Simulation summary

The complex formed by Al-site Ti and Al-site Hf in aluminum nitride (charge 0, spin 1, about C1 symmetry, nucleus: Al with 4 N at 1.87 to 1.90 Å, 5.32 Å from the atom with the most spin) was studied in PBEsol on HSE06 geometries, where its e²qQ/h of ²⁷Al equals -2.83 MHz and its spin density integrated over the atom's Voronoi cell equals 0.007 electrons.

An interstitial Pt atom in A-lanthanum oxide (most stable configuration on the diffusion path) was studied in hybrid DFT (HSE06) (remark: a rival form or path lies close; not checked against measurements), where its relaxation volume of the defect with charge 0 equals 28.1 Å³.

Within HSE06 at r2SCAN's lattice, the complex formed by O-site S and Ga-site Be in monoclinic gallium oxide (q = -1, Ga (4-fold) and O (3-fold) sites, Cs symmetry) is found to have an average distance between the defect Be atom and 3 neighboring O atoms of 1.642 Å.

Within RPBE ΔSCF on r2SCAN+rVV10 geometries, a Cl atom (bonded to 4 Cu of the surface) of the adsorbed product of the step SiH2Cl2 → SiH2Cl* + Cl* on bare Cu(100) (coverage 0.99 per nm²) (remark: its lab check passed, but had no case like this; the product may have lower forms) is found to have an EB(Cl 2p3/2) (EF = 0, calibrated to one experimental line) of 198.75 eV.

Within r2SCAN+rVV10//rev-vdW-DF2, H2O adsorbed on CH2CHCHCH2-precovered Ru(0001) with 2.0 CH2CHCHCH2 per nm² (supercell area of 1.02 nm²) (remark: the same calculation in rev-vdW-DF2 missed its lab check on clean surfaces) is found to have an E_ads (negative if bound) of -0.54 eV and a ΔΔE_ads vs. clean surface (positive = weaker binding) of 0.20 eV.

Within transition-state theory with Eckart tunneling on r2SCAN-D4//ωB97X-D3(BJ), Ga(C2H5)2F + HF → Ga(C2H5)F2 + C2H6 (gas-phase protonolysis) (remark: the same calculation in ωB97M-V missed its lab check on rates) is found to have a log10 k at 100 °C (high-pressure limit, k in cm³ molecule⁻¹ s⁻¹) of -14.3, a log10 k at 200 °C (high-pressure limit, k in cm³ molecule⁻¹ s⁻¹) of -14.1, a log10 k at 300 °C (high-pressure limit, k in cm³ molecule⁻¹ s⁻¹) of -13.8 and a log10 k at 400 °C (high-pressure limit, k in cm³ molecule⁻¹ s⁻¹) of -13.7.

Within DFT (r2SCAN), an O atom (bonded to 2 In and 1 Ga; 3.38 Å from the defect) at interstitial H (charge +1; as a hydroxyl; nearest metals Ga at 2.4 Å, In at 2.6 Å, Ga at 2.8 Å, Ga at 2.9 Å and In at 3.0 Å) in amorphous In-Ga oxide (In:Ga = 2:1) (remark: not checked against measurements; a learned potential made the glass; without the cell's charged background, about 0.2 eV higher per unit of positive charge; with the core hole its sign may differ) is found to have an O 1s binding energy shift in the initial-state approximation, relative to the O mean in the pristine film of 0.13 eV and a ΔEB(O 1s, initial state) with respect to the same site in the defect-free cell of 0.08 eV.

The complex formed by C-site N and a C antisite on the Si site in 3C-silicon carbide (F-43m) (3C polytype, charge +1, C3v symmetry, local vibrational mode: the only one, 2-fold degenerate) was studied in HSE06 at r2SCAN's lattice (remark: may lie within the host's longitudinal optical band), where its mode frequency (harmonic) equals 1028 1/cm.

Interstitial N next to a vacancy of Cu in CuAl (C2/m) (vacancy on the 2a Cu site, cell with β = 125°) was studied in DFT (r2SCAN) (remark: not checked against measurements; a lower pair with a displaced host atom isn't counted), where its relative formation energy of N (most stable site = 0) under extreme Cu-rich conditions, at which a native defect forms at no energy cost equals 0.74 eV, its relative formation energy of N (most stable site = 0) under extreme Al-rich conditions, at which a native defect forms at no energy cost equals 0.74 eV and its defect formation energy relative to the lowest-energy N site, with chemical potentials halfway between their extremes equals 0.74 eV.

Within hybrid DFT (HSE06), Cd-site Os in cadmium telluride (total magnetization (μB): 0 for q = +2, 1 for q = +1) (remark: from an extrapolated curve; such barriers missed their lab check, and real ones can be far lower) is found to have a classical barrier for electron capture at charge state +2 (configuration-coordinate diagram) of 0.70 eV.

initially bare rutile GeO2(110), after adsorbing 0.9 HF per nm² (1.07 nm² cell) was studied in r2SCAN+rVV10 (remark: sensitive to the slab's thickness), where its highest occupied energy level in the top half of the slab with respect to vacuum equals -8.22 eV and its E_LUMO − E_vac for the upper half of the slab equals -5.84 eV.

A Mo atom (bonded to 6 F, and to O of the surface) of intact adsorbed MoF6 on bare wurtzite ZnO(10-10) surface (adsorbed at a surface density of 0.75 × 10¹⁴ per cm²) was studied in r2SCAN ΔSCF on r2SCAN+rVV10 geometries (remark: its lab check passed, but had no case like this; its calibration, in a metal, may not carry over; at best metastable, as a reacted form is lower; a bond of the surface opens; less sure, as electrons probably drifted into a level that the hole pulls down; functionals disagree widely; less sure for a transition metal in a compound), where its Mo 3d5/2 core-level binding energy (CLBE, from the surface's pre-adsorption vacuum level, aligned to one measured peak) equals 239.05 eV.

Y-site K in rhombohedral yttrium oxyfluoride (R-3m) (atoms exchanged with reservoirs of the pure elements) was studied in rev-vdW-DF2 with HSE06 band edges (remark: not checked against measurements), where its formation energy with the Fermi level at midgap equals 5.84 eV and its stable charge state q at midgap EF equals -2 e.

H at an interstitial site near the interface between the WSe2 monolayer and its amorphous HfO2 overlayer (on the a-HfO2 side, 5.3 Å from interface 1, bonds: 1 O at charge +1, 3 Hf at charge -1) was studied in HSE06+D3(BJ) (remark: one site in one model; one charge is only metastable; this method missed its lab check), where its (0/-1) charge transition level above the VBM of monolayer WSe2 equals -0.25 eV, its thermodynamic (0/-1) charge-state transition level below the CB minimum of single-layer WSe2 equals 2.00 eV, its Fermi level above the amorphous HfO2 VBM at which charge states 0 and -1 have equal formation energy equals 2.09 eV and its CTL (0/-1) depth below the a-HfO2 CBM equals 3.46 eV.

Within DD-r2SCAN, Zn-site Sb in zinc telluride (total magnetization (μB): 1 for q = 0, 0 for q = -1) is found to have a ΔQ (0/-1) of 12.47 amu^½ Å and a largest atomic displacement between the 0 and -1 charge states of 1.30 Å.

the gas-phase oxidative addition Rh(EtCp)(CO) + H2S → RhH(EtCp)(SH)(CO) was studied in ωB97X-D3(BJ), where its ΔS_rxn at 298 K and 1 bar equals -162.6 J/(mol K) and its zero-point energy correction to the reaction enthalpy equals 12.0 kJ mol⁻¹.

An ordered monolayer of the phosphonic acid C18H39O3P (R-PO(OH)2 → RPO3H* + H*, R = octadecyl, H* on a surface anion) on adsorbate-free rutile-type TiO2(110) was studied in r2SCAN+rVV10 on rev-vdW-DF2 geometries (remark: not checked against measurements; sensitive to the slab's thickness; a small difference, which magnifies errors; at one density or more, protons moved, so the layer isn't quite the equation's product), where its incremental reaction energy per added molecule (2.61 → 3.49 nm⁻², negative if exothermic) equals -3.5 eV.

the reactant complex of the gas-phase abstraction MoH2(EtCp)2 + CH3 → MoH2(cyclo[C(CH2CH2)CHCHCHCH])(EtCp) + CH4 (multiplicity = 2) was studied in r2SCAN-D4//ωB97X-D3(BJ) (remark: not checked against measurements), where its ΔH_298 with respect to the isolated reactants equals -0.9 kJ mol⁻¹.

Within r2SCAN+rVV10 on rev-vdW-DF2 geometries, an ordered monolayer of the amine C10H6F17N (R-NH2 → RNH2*, R = 1H,1H,2H,2H-perfluorodecyl) on bare Ni(111) (2.75 molecules per nm², 1 per cell) (remark: not checked against measurements) is found to have an average reaction energy per adsorbate (uncoated surface and gas as reference, negative = favourable) of -1.94 eV and a work function of the bare surface of 5.01 eV.

Within RPBE on r2SCAN geometries, Be migration by the vacancy mechanism in Ta (Im-3m) (on Ta's site, paired with a vacancy of Ta) (remark: not checked against measurements) is found to have an Em (3D) of 0.87 eV, a peak energy of the highest impurity–vacancy exchange step, measured from the most strongly bound impurity–vacancy pair of 0.81 eV and an impurity–vacancy binding energy (positive if attractive) of 0.47 eV.

interstitial H in amorphous In2O3 (in cells of 150 atoms) (150-atom supercell, sample 1) was studied in r2SCAN + transition-state theory (remark: a learned potential made the glass; the activation energy is too high, to judge by measurements on In-Ga-Zn oxides), where its log10 of the defect diffusion coefficient in cm²/s for charge state +1 at 100 °C equals -17.7, its log10 of the defect diffusion coefficient in cm²/s for charge state +1 at 200 °C equals -14.3, its log10 of the defect diffusion coefficient in cm²/s for charge state +1 at 300 °C equals -12.1 and its log10 of the defect diffusion coefficient in cm²/s for charge state +1 at 400 °C equals -10.5.

Pt interstitial migration in C-type yttrium oxide (path: the lowest for long-range travel, charge +2) was studied in DFT (r2SCAN) (remark: a rival form or path lies close; not checked against measurements), where its lowest eigenvalue of the saddle-point elastic dipole tensor relative to the orientation-averaged ground state (positive for lattice expansion) equals -15.3 eV, its intermediate principal value of the saddle-point elastic dipole tensor relative to the orientation-averaged ground state (positive = expansive) equals -2.6 eV and its largest principal value of the saddle-point elastic dipole tensor relative to the orientationally averaged ground-state dipole tensor (positive for lattice expansion) equals 8.1 eV.

aqueous [Mg(C4H3O6)(H2O)4]⁻ (octahedral, singlet, ligand bound by 1 alcohol O and 1 alcohol OH, protonated at coordinated alcohol O; ligand, in any protonation state: L-tartrate) was studied in ωB97M-V/SMD//B3LYP-D4 with no outer waters, where its Mg–O Wiberg bond order to the ligand's alcohol group equals 0.13, its bond order (Wiberg) between Mg and the ligand alcohol OH equals 0.08 and its Mg–O(H2O) WBI equals 0.09.

Ga-site Mn in gallium nitride (growth conditions chosen to minimise the dopant's formation energy, chemical potentials of -0.43 eV (Mn) and -0.27 eV (Ga) referenced to the elements) was studied in r2SCAN with HSE06 band edges (remark: not checked against measurements), where its energy of formation for net charge +2 with the electron chemical potential at the VBM equals -0.80 eV, its energy of formation for net charge +1 with the electron chemical potential at the VBM equals 0.12 eV, its energy of formation for net charge 0 with the electron chemical potential at the VBM equals 1.48 eV, its energy of formation for net charge -1 with the electron chemical potential at the VBM equals 3.44 eV and its formation energy with the Fermi level at midgap equals 1.48 eV.

Within ωB97M-V/SMD//B3LYP-D4, the aqueous cleavage of the Si-O bond of Si(OSiH3)(OH)2-OH (a cluster model of SiO2) by HF with H3PO4 (3 further explicit waters, etchant at 1 mol/L, its parts already together, associative path) (remark: this method missed its lab check; the change with temperature is unreliable) is found to have a free energy of activation ΔG_act (80 °C, max. rise from reactants or any prior minimum) of 69.2 kJ mol⁻¹, a log10 of the pseudo-first-order Eyring rate constant per bond in s⁻¹ at 80 °C and 1 mol/L preassociated etchant of 2.6, a free energy of activation ΔG_act (160 °C, max. rise from reactants or any prior minimum) of 87.8 kJ mol⁻¹ and a log10 of the pseudo-first-order Eyring rate constant per bond in s⁻¹ at 160 °C and 1 mol/L preassociated etchant of 2.4.

Within hybrid DFT (HSE06), Al on Hf's site next to Al on Zr's site in HfZrO4 (Pc) (polar orthorhombic phase, Hf and Zr in alternate (001) planes, charge -1, spin 1/2, about C1 symmetry, nucleus: Al with 6 O at 1.90 to 2.16 Å, part of the defect, 4.28 Å from the atom with the most spin) (remark: this charge is never the stable one; the isotropic part lacks core polarization) is found to have an isotropic component of the aluminum-27 hyperfine interaction of -0.10 MHz and a b(²⁷Al) = (A∥ − A_iso)/2 of 0.22 MHz.

He interstitial migration in vanadium disilicide (P6222) was studied in DFT (r2SCAN) (remark: not checked against measurements; reaching this path from the most stable site may cost more), where its Em (3D diffusion, without ZPE) equals 0.35 eV and its zero-point-corrected energy barrier to three-dimensional migration equals 0.33 eV.

Within harmonic transition-state theory on optB88-vdW//rev-vdW-DF2, the reaction H2* → 2 H* on Si-terminated PtSi(011) (axes b < a < c) precovered with 12.7 Pt per nm² (supercell area of 1.58 nm²) (remark: the same calculation in rev-vdW-DF2 missed its lab check on clean surfaces' barriers; the layer has a lower arrangement that the search missed; the surface itself rearranges; counts from the reactant's rearranged layer; the layer is metastable) is found to have a reactive sticking coefficient at 300 °C (log10) of -1.6.

Within transition-state theory on RPBE, a single Nb adatom at an A step (with a square microfacet) of Co(0001) (remark: the same calculation in r2SCAN+rVV10 missed its lab check on barriers) is found to have a hopping rate per path along the step edge, at its foot, at 25 °C of 2.1e+06 s⁻¹, a hopping rate per path along the step edge, at its foot, at 100 °C of 3.6e+07 s⁻¹, a hopping rate per path along the step edge, at its foot, at 250 °C of 9.1e+08 s⁻¹ and a hopping rate per path along the step edge, at its foot, at 400 °C of 5.5e+09 s⁻¹.

Nb-site Ir in trigonal lithium niobate was studied in DD-RSH-CAM (remark: a charge may not be stable), where its full width at half maximum of the emission band at 300 K for hole capture at charge -1 equals 0.69 eV.

Within PBEsol + non-self-consistent spin-orbit coupling on rescaled r2SCAN geometries, an unsupported 5.08-nm-thick nanosheet with (110) faces, made of intermetallic IrAl (Pm-3m) (24 atomic layers thick, [001] transport direction, T = 300 K) (remark: not checked against measurements) is found to have a conductance per unit width in the ballistic limit (Fermi energy shifted by -0.2 eV) of 24.2 G₀/nm, a conductance per unit width in the ballistic limit (Fermi energy shifted by -0.1 eV) of 23.4 G₀/nm, a conductance per unit width in the ballistic limit (Fermi energy shifted by +0.1 eV) of 24.7 G₀/nm and a conductance per unit width in the ballistic limit (Fermi energy shifted by +0.2 eV) of 30.3 G₀/nm.

the elementary step CH2C(CH2)N* + * → CH2CN* + CH2* on Al-terminated NiAl(100) was studied in r2SCAN+rVV10//rev-vdW-DF2 (remark: not checked against measurements), where its reaction energy for separately adsorbed reactants and products equals 0.67 eV.